First-principles data

Compound & Space group & System & Theory & Result \\
\hline
monoclinic BaYFe$_{4}$O$_{7}$ & #5 & - & r2SCAN+U & density 5.21 g/cc; E$_{compound}$ − E$_{competing}$ phases 41 meV per atom \\
orthorhombic Li$_{7}$Zn$_{2}$Si & #74 & treated as non-magnetic & r2SCAN meta-GGA & cell volume per atom 16.5 A^3/atom \\
TlAuO2 & Cmcm & - & r2SCAN meta-GGA & computed VBM–CBM gap 1.17 eV \\
rhombohedral Na$_{3}$Cr$_{5}$O$_{8}$ & #166 & - & r2SCAN+U & density 4.52 g/cc; E$_{compound}$ − E$_{competing}$ phases 32 meV per atom; D(E$_{F}$) 0.02 per eV per atom \\
Nb3Al2N & P4132 & - & r2SCAN meta-GGA & heat of formation -0.80 eV per atom \\
monoclinic Mn(NH$_{3}$)S & #11 & - & r2SCAN+rVV10 & energy by which FM order is favored over the best competing order -221 meV per magnetic atom \\
tetragonal PdO & - & - & DFT (PBE) & G 35 GPa; Young modulus 99 GPa \\
CaPdZn & Pnma & - & r2SCAN meta-GGA & net magnetization 0.00 Bohr magnetons per atom \\
Ca2FeClF6 & P4/mmm & - & r2SCAN+U & density 2.43 g/cc; E$_{compound}$ − E$_{competing}$ phases 193 meV per atom \\
antiperovskite Sr$_{3}$SbN & #221 & - & r2SCAN meta-GGA & density 4.75 g/cc; atomisation energy per atom 3.68 eV per atom \\
rhombohedral RbZn$_{4}$SbAs$_{2}$ & #166 & - & r2SCAN meta-GGA & density 5.33 g/cc; E$_{compound}$ − E$_{competing}$ phases 20 meV per atom; atomisation energy per atom 2.19 eV per atom \\
BaAlBO4 & P31c & - & DD-r2SCANH with spin-orbit coupling & DD-r2SCANH minimum direct gap minus fundamental gap 0.00 eV \\
monoclinic Ra$_{2}$CePaO$_{6}$ & #12 & - & r2SCAN meta-GGA & density 8.37 g/cc; E$_{compound}$ − E$_{competing}$ phases -82 meV per atom; atomisation energy per atom 6.55 eV per atom \\
hexagonal TiPtAs & #189 & - & r2SCAN+rVV10 & maximum on-site magnetic moment 0.73 μB; net magnetization 0.00 T; unsigned degree of spin polarisation at E$_{F}$ 0.0 %; energy by which FM order is favored over the best competing order -11 meV per magnetic atom \\
Sr2FeInO5 & Ima2 & - & HSE06 hybrid DFT & computed direct band gap 3.01 eV \\
TiCrH4 & I41/amd & - & HSE06 hybrid DFT & computed VBM–CBM gap 0.00 eV \\